[GGA-PBEsol] V3Te (space group Pm-3m): E_form = 0.03 eV per atom
[HISS+SOC] tetragonal ordered Ta0.5Nb0.5Ru3 (space group P4/mmm): theoretical VBM–CBM gap = 0.00 eV
[PBEsol on HSE06 bands + SOC] rhombohedral ordered In0.5Al0.5Sb (space group R3m), under biaxial strain of -0.75% in the (0001) plane: directionally averaged electron mobility at 300 K = 5688 cm2/V·s, electron mobility at 300 K averaged over directions in the strained plane = 5727 cm2/V·s, out-of-plane component of the electron mobility μ_n under in-plane strain (300 K) = 5611 cm2/V·s, one-third of the trace of the hole mobility tensor at 300 K = 1091 cm2/V·s, ⟨μ_h⟩ in the strained plane (300 K) = 1482 cm2/V·s, hole mobility perpendicular to the strained plane at 300 K = 309.6 cm2/V·s [measured: unstrained In0.5Al0.5Sb (alloy, F-43m): hole mobility 80 cm²/(V s) (298 K)]
[r2SCAN meta-GGA] GeSi7 (space group P3m1), -1.5% biaxial strain in the (10-10) plane: unit-cell parameter c = 12.53 angstrom, density = 2.805 g/cm³, average nearest-neighbor distance = 2.340 angstrom, shortest Ge–X distance (X in the first shell) = 2.355 angstrom, distance from germanium to the furthest atom in its first coordination sphere = 2.383 angstrom, ε_⊥ (normal to the (10-10) plane) = 0.678 %
[PET-OMAD-S (machine-learned potential)] Ga5AlP2Sb4 (space group P3m1): elastic constant C44 = 26.37 GPa, Hill-averaged Poisson ratio = 0.276, H_V (empirical estimate) = 4.458 GPa, polycrystalline P-wave velocity = 4.373 km s⁻¹, transverse wave speed c_T in a polycrystalline solid = 2.433 km s⁻¹, θ_D^el = 273.5 K
[PBEsol+DMFT] orthorhombic AgNiIn2Bi2 (space group F222): max. long-lived d moment (PM state) = 0.077 μB, largest instantaneous d-shell moment m_inst = 0.974 μB, quasiparticle mass enhancement factor m*/m_b = 1.166
[GGA-PBEsol] orthorhombic PbSi3CGe3 (space group Amm2), under biaxial strain of +1.5% in the (010) plane (remark: without LO-TO splitting): maximum zone-center phonon frequency (no LO-TO splitting) = 632 cm⁻¹
[HSE06 hybrid DFT] cubic Sr3PbO4 (space group Pm-3m): volume per atom = 17.2 Å3/atom
[r2SCAN meta-GGA] hexagonal Ti2CuAg3 (space group P-6m2): density = 8.369 g/cm³, average nearest-neighbor distance = 2.604 angstrom, a-axis lattice constant = 4.558 angstrom, unit-cell parameter c = 5.326 angstrom, average distance from Cu to its 11 nearest neighbors = 2.797 angstrom, average distance from Ag to its 11 nearest neighbors = 2.815 angstrom
[PBEsol+DMFT] cubic NiIn4 (space group Pm-3m): max. long-lived d moment (PM state) = 0.051 μB, largest instantaneous d-shell moment m_inst = 0.937 μB, quasiparticle mass enhancement factor m*/m_b = 1.059
[r²SCAN+rVV10] trigonal HfTiSe2Te2 (space group P3m1), under biaxial strain of +2% in the (0001) plane, other dimensions fixed: density of states N(E) averaged over approximately E_F ± 0.2 eV = 0.243 states/eV per atom, strain energy per atom = 7.524 meV/atom, ⟨σ_∥⟩ (tension positive) = 2.192 GPa
[r2SCAN meta-GGA] tetragonal Na2TeBr4I2 (space group I4/m): volume per atom = 37.3 Å3/atom